Simulation summary

bare rutile TiO2(110), ordered monolayer of the thiol C8H18S (R-SH → RS* + H*, R = octyl, H* on a surface anion)
functional: optB88-vdW on rev-vdW-DF2 geometries
remark: this kind of calculation missed its lab check; sensitive to the slab's thickness; at one density or more, not every molecule is bonded to the surface; at one density or more, protons moved, so the layer isn't quite the equation's product
packing density with the lowest energy per molecule (out of 2.61, 3.49 and 5.23): 3.49 molecules/nm²

antipolar orthorhombic (Pbca) Hf0.25Zr0.75O2 with uncompensated vacancies on 4.69% of the O sites, stress-free, one quasi-random Zr24Hf8O61 cell
functional: PBEsol
remark: not checked against measurements
energy relative to the polar Pca21 phase: -16.6 meV per formula unit

reaction Br2* → 2 Br* on Al-terminated γ-TiAl(110)
functional: harmonic transition-state theory on r2SCAN+rVV10//rev-vdW-DF2
remark: the same calculation in rev-vdW-DF2 missed its lab check on barriers; no saddle, as the path falls straight to the products; the slab's lower magnetic state isn't used; a reactant or product has no intact minimum
log10 of the backward rate constant in s⁻¹ (300 °C, per site at unit coverages): 5.4

Ge [P6$_3$/mmc], extrinsic SF on (0001), repeated every 56 Å
functional: r2SCAN
remark: not checked against measurements; a shift away from the gap comes only from the repetition
calculated band gap narrowing: -0.028 eV
valence band edge relative to the perfect crystal's: -0.020 eV
conduction band edge relative to the perfect crystal's: 0.008 eV